r2SCAN meta-GGA gives rhombohedral BaMg2Zn (R3m, No. 160) a volumetric mass density of 3.326 g/cm^3, an average nearest-neighbor distance ⟨dNN⟩ of 3.015 Å, an a of 4.853 Å, a c of 18.45 Å and a mean bond length between the Zn site and its 7 nearest neighbours of 2.972 Å.

r2SCAN meta-GGA gives NaGeSb (R3m) a theoretical band gap of 0.2 eV.

TASK predicts that tetragonal Mg2NaAlTe4 (I-42m, No. 121) has an average electron effective mass of 0.66 m_e.

DFT (PBEsol) predicts that tetragonal Mg2Sc2Zr (I4/mmm, No. 139) (remark: without LO-TO splitting) has an ω_max(Γ) of 248 cm-1.

r2SCAN meta-GGA gives orthorhombic ScCoMnGe2 (F222, No. 22) an a of 5.394 Å, a unit cell dimension b of 5.393 Å, a c of 10.62 Å, a volumetric mass density of 6.539 g/cm^3, an average nearest-neighbor distance ⟨dNN⟩ of 2.508 Å and a mean bond length at the Mn site for 4-fold coordination of 2.397 Å.

optB86b-vdW predicts that tetragonal Ca3Hg2Ga (P4/mmm, No. 123) has an electronic density of states near the Fermi level (within about 0.2 eV) of 0.515 states/eV per atom.

LDA+U gives rhombohedral BaSr2Mn2O8 (R3m, No. 160) (remark: doubtful: it includes the strain energy of another functional's geometry) a mixing energy relative to Ba3Mn2O8 and Sr3Mn2O8 in the R-3m structure of 20.23 meV per atom.

HSE06 hybrid DFT predicts that NiPdAu2In8 (I4/mmm) (remark: without LO-TO splitting) has an ω_max(Γ) of 177 cm-1.

MS1 predicts that Ti2Si (I4/mcm) has an electronic density of states near the Fermi level (within about 0.2 eV) of 0.461 states/eV per atom and an energy per atom referenced to the P-62m structure of 1.23 meV per atom.

HSE12s gives orthorhombic BaSrAlGe (Amm2, No. 38) an electronic density of states near the Fermi level (within about 0.2 eV) of 0.423 states/eV per atom and an average Fermi velocity of 3.430 10⁵ m/s.

DFT (PBEsol) gives monoclinic Pb2MgSnSe4 (P2/m, No. 10) a formation energy from the elements of -0.7 eV per atom.

DFT (PBEsol) gives trigonal Mg4SiGeO8 (P3m1, No. 156) a softest optical mode frequency at q = 0 (negative if unstable) of 133.2 cm-1, a mean high-frequency relative permittivity of 3.051, a long-wavelength refractive index n∞ averaged over polarisation directions of 1.747 and an extraordinary minus ordinary refractive index of 0.048.